C16H18N4O4 (space group P-1) by r²SCAN+rVV10 => C 2p orbital occupancy per atom 2.7, normalized first moment of the occupied C 2p projected density of states about the VBM -4.82 eV, H 1s orbital occupancy per atom 0.7, normalized first moment of the occupied H 1s projected density of states about the VBM -5.28 eV, O 2p orbital occupancy per atom 4.7, normalized first moment of the occupied O 2p projected density of states about the VBM -3.30 eV
TaAgK₂Te₄ (space group No. 70) by r²SCAN+rVV10 => shortest Ta–Te bond length 2.62 Å, shortest Ag–Te bond length 2.79 Å, shortest K–Te bond length 3.64 Å